Simulation summary

amorphous In-Zn-O with In:Zn = 5:1, Zn atom (bonded to 4 O at 1.96 to 2.01 Å), defect-free quenched configuration #1 by LAK on r2SCAN geometries (remark: such values missed their lab check; a learned potential made the glass) -> nuclear quadrupole coupling constant C_Q of ⁶⁷Zn -14.5 MHz
amorphous In-Ga-Zn oxide (In:Ga:Zn = 3:1:2), Zn atom (bonded to 4 O; 3.00 Å from the defect) at interstitial H (charge +1; as a hydroxyl; nearest metals Zn at 2.3 Å, Zn at 2.4 Å, In at 2.6 Å, In at 2.6 Å and In at 2.8 Å) by DFT-r2SCAN (remark: such values missed their lab check; a learned potential made the glass) -> nuclear quadrupole coupling constant C_Q of ⁶⁷Zn 28.1 MHz, EFG asymmetry parameter η 0.12
amorphous InGaZnO4 of low density (5.53 g/cm³), Zn atom (bonded to 4 O; 3.27 Å from the defect) at interstitial H (charge -1; as H on metal; nearest metals Zn at 1.6 Å, In at 2.0 Å, Zn at 3.2 Å, Zn at 3.3 Å and In at 3.7 Å) by LAK on r2SCAN geometries (remark: such values missed their lab check; a learned potential made the glass; usually not the lowest form at this charge) -> nuclear quadrupole coupling constant C_Q of ⁶⁷Zn 26.6 MHz
amorphous In-Ga-Zn oxide (In:Ga:Zn = 1:3:2), Zn atom (bonded to 4 O at 1.91 to 2.06 Å), defect-free, quenched sample 4 by LAK on r2SCAN geometries (remark: such values missed their lab check; a learned potential made the glass) -> nuclear quadrupole coupling constant C_Q of ⁶⁷Zn 22.4 MHz
a-In–Ga–Zn–O with cation ratio In:Ga:Zn = 1:1:2, Zn atom (bonded to 4 O; 3.89 Å from the defect) at interstitial H (charge -1; as H on metal; nearest metals Ga at 1.6 Å, Zn at 2.1 Å, Ga at 2.6 Å, Zn at 2.7 Å and Ga at 3.1 Å) by LAK on r2SCAN geometries (remark: such values missed their lab check; a learned potential made the glass; usually not the lowest form at this charge) -> nuclear quadrupole coupling constant C_Q of ⁶⁷Zn 25.0 MHz
amorphous In-Zn-O with In:Zn = 1:3, Zn atom (bonded to 5 O; 2.56 Å from the defect) at interstitial H (charge +1; as a hydroxyl; nearest metals Zn at 2.3 Å, Zn at 2.4 Å, Zn at 2.4 Å, Zn at 2.6 Å and Zn at 2.6 Å) by HSE06 on r2SCAN geometries (remark: such values missed their lab check; a learned potential made the glass; the sign means little, as η is near 1) -> nuclear quadrupole coupling constant C_Q of ⁶⁷Zn 9.8 MHz
amorphous Ga-Zn-O with Ga:Zn = 1:5, Zn atom (bonded to 4 O; 2.78 Å from the defect) at interstitial H (charge -1; as H on metal; nearest metals Zn at 1.6 Å, Zn at 1.7 Å, Zn at 2.2 Å, Zn at 2.8 Å and Zn at 3.2 Å) by HSE06 on r2SCAN geometries (remark: such values missed their lab check; a learned potential made the glass; usually not the lowest form at this charge; includes a lasting rearrangement of the glass; the sign means little, as η is near 1) -> nuclear quadrupole coupling constant C_Q of ⁶⁷Zn 21.8 MHz
a-In–Ga–Zn–O with cation ratio In:Ga:Zn = 5:1:6, Zn atom (bonded to 5 O at 1.94 to 2.25 Å), defect-free quenched configuration #1 by r2SCAN with semicore states (remark: such values missed their lab check; a learned potential made the glass) -> nuclear quadrupole coupling constant C_Q of ⁶⁷Zn 13.3 MHz
a-In–Ga–Zn–O with cation ratio In:Ga:Zn = 1:3:6, Zn atom (bonded to 3 O; to 4 O without the defect; 1.87 Å from the defect) at an O vacancy (charge 0; the missing O was bonded to 1 Ga and 3 Zn; nearest metals Ga at 1.6 Å, Zn at 1.6 Å, Zn at 1.9 Å, Zn at 2.5 Å and Zn at 3.3 Å) by DFT-r2SCAN (remark: such values missed their lab check; a learned potential made the glass) -> nuclear quadrupole coupling constant C_Q of ⁶⁷Zn 19.6 MHz, EFG asymmetry parameter η 0.66
amorphous In-Zn-O with In:Zn = 1:5, Zn atom (bonded to 4 O at 1.93 to 2.05 Å) (the 3rd highest in coupling of 3 such), defect-free quenched configuration #2 by LAK on r2SCAN geometries (remark: such values missed their lab check; a learned potential made the glass) -> nuclear quadrupole coupling constant C_Q of ⁶⁷Zn -17.5 MHz
a-In–Ga–Zn–O with cation ratio In:Ga:Zn = 1:2:1, Zn atom (bonded to 4 O; 3.18 Å from the defect) at interstitial H (charge -1; as a hydroxyl; nearest metals Ga at 2.5 Å, Ga at 2.6 Å, Ga at 2.9 Å, Ga at 3.0 Å and Zn at 3.2 Å) by DFT-r2SCAN (remark: such values missed their lab check; a learned potential made the glass; metals trap two of the electrons, and in HSE06 such forms are almost never as stable as charge +1) -> nuclear quadrupole coupling constant C_Q of ⁶⁷Zn -13.7 MHz, EFG asymmetry parameter η 0.25
a-In–Ga–Zn–O with cation ratio In:Ga:Zn = 1:1:4, Zn atom (bonded to 4 O; 3.84 Å from the defect) at an O vacancy holding two H (charge 0; as two H on metals; the missing O was bonded to 1 Ga and 2 Zn; nearest metals Zn at 1.8 Å, Zn at 1.9 Å, Ga at 2.4 Å, Zn at 3.3 Å and Ga at 3.3 Å) by LAK on r2SCAN geometries (remark: such values missed their lab check; a learned potential made the glass) -> nuclear quadrupole coupling constant C_Q of ⁶⁷Zn 16.6 MHz
a-In–Ga–Zn–O with cation ratio In:Ga:Zn = 4:2:3, Zn atom (bonded to 5 O; 3.91 Å from the defect) at an O vacancy (charge 0; the missing O was bonded to 1 In, 1 Ga and 2 Zn; nearest metals Ga at 1.7 Å, Zn at 1.9 Å, Zn at 2.0 Å, In at 2.9 Å and Ga at 3.2 Å) by LAK on r2SCAN geometries (remark: such values missed their lab check; a learned potential made the glass) -> nuclear quadrupole coupling constant C_Q of ⁶⁷Zn 7.4 MHz
amorphous In-Zn oxide (In:Zn = 1:1), Zn atom (bonded to 4 O; 3.76 Å from the defect) at an O vacancy holding one H (charge +1; as H on metal; the missing O was bonded to 2 In and 1 Zn; nearest metals In at 2.0 Å, Zn at 2.1 Å, In at 2.2 Å, In at 3.1 Å and Zn at 3.7 Å) by LAK on r2SCAN geometries (remark: such values missed their lab check; a learned potential made the glass; the sign means little, as η is near 1) -> nuclear quadrupole coupling constant C_Q of ⁶⁷Zn 9.0 MHz